Simulation summary

RPBE on r2SCAN+rVV10 geometries gives a shorted capacitor of tetragonal (P4mm) PbTiO3 (001) between Cu(001) electrodes (16 cation planes thick, ending in TiO2 below and PbO above, fcc Cu strained to fit the film, abrupt single-domain model, polarized toward the top interface) (remark: not checked against measurements; the electrode is strained by up to 8.7%; a band edge is near the Fermi level in r2SCAN+rVV10, so carriers may spill into the film) an internal electric field along the film normal (positive along the polarization) of -2.3 MV/cm.
TASK on r2SCAN+rVV10 geometries gives a polar Pca2_1 HfO2(001) slab between the Ta faces of two TaC(111) electrodes shorted together (single-domain slab with 8 cation planes, rock-salt-structured TaC strained to match it, abrupt contacts, P = 0 for cubic fluorite) (remark: not checked against measurements) an internal electric field along the film normal (positive along the polarization) of 4.9 MV/cm.
r2SCAN+rVV10 predicts that a polar tetragonal (P4mm) PbZr0.5Ti0.5O3(001) slab between the (001) faces of two short-circuited chromium electrodes (17 cation planes thick, ending in (Zr,Ti)O2, ordered alloy, bcc Cr strained to fit the film, abrupt single-domain model) (remark: not checked against measurements; carriers spilled into the film in r2SCAN+rVV10, so barriers and fields reflect a pinned band edge, not the interface) has an internal electric field along the film normal (positive along the polarization) of -2.1 MV/cm.
TASK on r2SCAN+rVV10 geometries gives a ferroelectric Pca2_1 ZrO2(001) film sandwiched between Mo(110) electrodes under short-circuit conditions (8 cation planes thick, bcc Mo strained to fit the film, abrupt single-domain model, polarization counted from cubic fluorite, with 1/2 O added and 1/2 H added for each outermost cation at its top interface, polarized toward the top interface) (remark: not checked against measurements) an internal electric field along the film normal (positive along the polarization) of -0.5 MV/cm.
RPBE on r2SCAN+rVV10 geometries predicts that a ferroelectric Pca2_1 Hf0.5Zr0.5O2(001) film sandwiched between Mo(110) electrodes under short-circuit conditions (8 cation planes thick, ordered alloy, bcc Mo strained to fit the film, abrupt single-domain model, polarization counted from cubic fluorite, with 1/2 O removed and 1/2 F added for each outermost cation at its top interface, polarized away from the top interface) (remark: not checked against measurements) has an internal electric field along the film normal (positive along the polarization) of 0.2 MV/cm.
RPBE on r2SCAN+rVV10 geometries predicts that a ferroelectric Pca2_1 Hf0.5Zr0.5O2(001) film sandwiched between W(110) electrodes under short-circuit conditions (8 cation planes thick, ordered alloy, bcc W strained to fit the film, single domain, polarization counted from cubic fluorite, with Ga in place of all the outermost cations and 1/2 O removed for each outermost cation at its top interface, polarized toward the top interface) (remark: not checked against measurements; an interface reacted) has an internal electric field along the film normal (positive along the polarization) of 1.9 MV/cm.
PBEsol on r2SCAN+rVV10 geometries predicts that a wurtzite-phase Zn0.67Mg0.33O (0001) layer between two grounded Ru (0001) contacts (single-domain film 8 cation planes thick, atomically sharp interfaces, less abundant cation ordered in zigzag chains, hexagonal close-packed ruthenium strained to match the film) (remark: not checked against measurements; a band edge is near the Fermi level in r2SCAN+rVV10, so carriers may spill into the film) has an internal electric field along the film normal (positive along the polarization) of 5.2 MV/cm.
LDA on r2SCAN+rVV10 geometries gives the TiN/Al0.67Sc0.33N/TiN stack in short circuit ((0001)-oriented wurtzite film, Ti-terminated (111) electrodes) (8 cation planes thick, ordered alloy with zigzag chains of the rarer cation, rock-salt TiN strained to fit the film, single domain, with In in place of all the outermost cations at its top interface, polarized away from the top interface) (remark: not checked against measurements; the electrode is strained by up to 5.6%; an interface reacted) an internal electric field along the film normal (positive along the polarization) of -1.3 MV/cm.